Simulation summary

| formula | case | functional | remark | result |
|---|---|---|---|---|
| the reaction Ru(PhEt)* → Ru* + PhEt* on Ru(10-15) | PhEt: ethylbenzene | harmonic transition-state theory on optB88-vdW//rev-vdW-DF2 | the same calculation in rev-vdW-DF2 missed its lab check on barriers; the barrier may be too low, as DFT didn't follow the whole path | log₁₀ of the forward rate constant k_f (s⁻¹) at 200 °C 3.4; log₁₀ of the forward rate constant k_f (s⁻¹) at 300 °C 5.0; log₁₀ of the forward rate constant k_f (s⁻¹) at 400 °C 6.2; log10 k_b (s⁻¹ per site, unit coverages) at 300 °C 6.5 |
| reaction MoCp2Cl2* + Al(CH3)3* → MoCp2Cl* + Al(CH3)3Cl* on Mo(110) | - | harmonic transition-state theory on RPBE//rev-vdW-DF2 | the barrier may be far too high, as the path may not begin at the reactant's lowest pose; DFT didn't follow the whole path | log10 k_fwd (s⁻¹ per site, unit coverages) at 200 °C 3.3; log10 k_fwd (s⁻¹ per site, unit coverages) at 300 °C 4.9; log10 k_fwd (s⁻¹ per site, unit coverages) at 400 °C 6.0 |
| the reaction Ir(chd)* → Ir(cyclo[CH2CHCHCHCHCH])* + H* on Ir(211) | chd: 1,3-cyclohexadiene | harmonic transition-state theory on optB88-vdW//rev-vdW-DF2 | the same calculation in rev-vdW-DF2 missed its lab check on barriers; the barrier may be far too high, as the path may not begin at the reactant's lowest pose | log₁₀ of the forward rate constant k_f (s⁻¹) at 200 °C 5.0; log₁₀ of the forward rate constant k_f (s⁻¹) at 300 °C 6.5; log₁₀ of the forward rate constant k_f (s⁻¹) at 400 °C 7.5; log10 k_b (s⁻¹ per site, unit coverages) at 300 °C 1.1 |
| reaction Rh(acac)(cod)* → Rh(cyclo[CH2CH2CHCHCH2CHCHCH])(acac)* + H* on Rh(111) precovered with 5.1 H per nm² | 1.57 nm² cell, acac: acetylacetonate, cod: 1,5-cyclooctadiene | harmonic transition-state theory on optB88-vdW//rev-vdW-DF2 | the same calculation in rev-vdW-DF2 missed its lab check on clean surfaces' barriers; may be too fast, as any rise to the separated fragments isn't counted | log₁₀ of the forward rate constant k_f (s⁻¹) at 200 °C 3.7; log₁₀ of the forward rate constant k_f (s⁻¹) at 300 °C 5.3; log₁₀ of the forward rate constant k_f (s⁻¹) at 400 °C 6.4 |